Within DFT-HSE06, HfZr$_{2}$Pt$_{4}$Bi$_{4}$ in Fmm2 is found to have a calculated E$_{gap}$ of 0.51 eV.